adsorbate-free Cu (100) facet, surface Cu atom (bonded to H and 8 Cu, and to Si of the adsorbate; 0.1 Å above the adsorbate-free surface's top heavy atom; one of 3 alike) beside reacted trisilylamine (split into H8NSi3 (on Cu) and H (on Cu)), adsorbed at an areal density of 0.99/nm²
functional: r2SCAN on r2SCAN+rVV10 geometries
remark: other products may be lower
net Bader charge of the copper atom in the ground state: 0.07 e
q_Bader(Cu) with the core hole (hole charge included): 0.56 e
peak-to-peak variation of the initial-state copper 2p3/2 shift among like atoms: 0.40 eV